Computed values

Q: What does BEEF-vdW give for Ni6InGa (space group P4/mmm)?
A: The DOS near EF (about ±0.4 eV) is 0.983 states/eV per atom, the spin polarisation near the Fermi level is -29.82 % and the maximum spin magnetic moment on a single atom is 0.349 μB.

Q: What does DFT-HSE06 give for TaV5Rh2 (space group P-4m2)?
A: The DOS near EF (about ±0.4 eV) is 0.555 states/eV per atom.

Task: estimate the SOGGA result for Ti3Nb2CN4 (space group I4mm).
Answer: DOS near EF (about ±0.4 eV) 0.398 states/eV per atom

Task: estimate the optB88-vdW result for substitutional iodine on the tellurium site (site 1 of 2) in ordered PtS0.25Se1.25Te0.5 (space group P3m1) (1/6 substitution).
Answer: DOS near EF (about ±0.4 eV) 0.323 states/eV per atom

Task: estimate the DFT-r2SCAN result for the neutral boron vacancy (next to 2 N) in B3NPAs (space group Cm) (24-atom host supercell).
Answer: DOS near EF (about ±0.4 eV) 0.173 states/eV per atom

Q: What does MS-PBEl give for V3Mo5N8 (space group P2/m)?
A: The DOS near EF (about ±0.4 eV) is 0.361 states/eV per atom.

Q: What does DFT-HSE06 give for substitutional zirconium on the titanium site (next to 4 Co, 6 Ti and 4 W) in Ti4WCo3 (space group P4/mmm) (1/16 substitution)?
A: The DOS near EF (about ±0.4 eV) is 0.647 states/eV per atom.

Q: What does v2-sregTM give for a neutral Nb vacancy (next to 8 Nb) in TiNb3 (space group Fm-3m) (32-atom cell)?
A: The DOS near EF (about ±0.4 eV) is 1.371 states/eV per atom.

Q: What does DFT-HSE06 give for substitutional palladium on the copper site (4-fold site) in La2Cu3AuAs4 (space group C222) (1/9 substitution)?
A: The DOS near EF (about ±0.4 eV) is 0.138 states/eV per atom.

Task: estimate the DFT-HSE06 result for substitutional cobalt on the nickel site in LaPdNi3B (space group P6/mmm) (1/18 substitution).
Answer: DOS near EF (about ±0.4 eV) 0.300 states/eV per atom

Task: estimate the HISS result for BaPdCu5P2 (space group P4/mmm).
Answer: DOS near EF (about ±0.4 eV) 0.172 states/eV per atom

Q: What does DFT-r2SCAN give for MgMnSn4 (space group Fmmm)?
A: The DOS near EF (about ±0.4 eV) is 0.471 states/eV per atom and the maximum spin magnetic moment on a single atom is 3.683 μB.

Task: estimate the r2SCAN+rVV10 result for FePt4Ni7 (space group P-1).
Answer: DOS near EF (about ±0.4 eV) 0.871 states/eV per atom, spin polarisation near the Fermi level -62.61 % and maximum spin magnetic moment on a single atom 3.301 μB

Task: estimate the SOGGA result for delta′-NbN (space group P63/mmc).
Answer: DOS near EF (about ±0.4 eV) 0.218 states/eV per atom

Q: What does DFT-HSE06 give for a neutral rhodium-on-yttrium antisite defect (next to 3 Mg, 12 Rh and 1 Y) in MgY3Rh8 (space group Cm) (36-atom host supercell)?
A: The DOS near EF (about ±0.4 eV) is 0.564 states/eV per atom.

Q: What does r2SCAN+rVV10 give for neutral interstitial sulfur in Ni6AgS8 (space group R-3) (30-atom host supercell)?
A: The DOS near EF (about ±0.4 eV) is 0.518 states/eV per atom.

Q: What does DFT-PBEsol give for the neutral nitrogen vacancy (next to 6 Hf) in MgHf3N4 (space group Pm-3m) (32-atom host supercell)?
A: The DOS near EF (about ±0.4 eV) is 0.178 states/eV per atom.

Q: What does DFT-r2SCAN give for neutral interstitial lanthanum in LaFeAl11 (space group P-1) (26-atom host supercell)?
A: The DOS near EF (about ±0.4 eV) is 0.481 states/eV per atom.

Task: estimate the r2SCAN+rVV10 result for substitutional vanadium on the gold site in A15 Ta3Au (space group Pm-3n) (1/8 substitution).
Answer: DOS near EF (about ±0.4 eV) 0.963 states/eV per atom

Task: estimate the DFT (LDA) result for a neutral titanium-on-copper antisite defect (site 2 of 2) in Ti5Cu3 (space group P4/mmm) (32-atom host supercell).
Answer: DOS near EF (about ±0.4 eV) 1.005 states/eV per atom

Q: What does DFT-r2SCAN give for substitutional silicon on the aluminum site in Ti2MnPt2CuAl2 (space group P-4m2) (1/8 substitution)?
A: The DOS near EF (about ±0.4 eV) is 0.436 states/eV per atom.

Q: What does DFT-PBEsol give for the neutral xenon interstitial in Ca2IrAgC (space group P4/mmm) (30-atom host supercell)?
A: The DOS near EF (about ±0.4 eV) is 0.346 states/eV per atom.

Q: What does AM05 give for substitutional scandium on the calcium site in Ca3AuSn3Ge2 (space group P31m) (1/9 substitution)?
A: The DOS near EF (about ±0.4 eV) is 0.416 states/eV per atom.

Task: estimate the DFT-r2SCAN result for HfZr2N3 (space group P-6m2).
Answer: DOS near EF (about ±0.4 eV) 0.237 states/eV per atom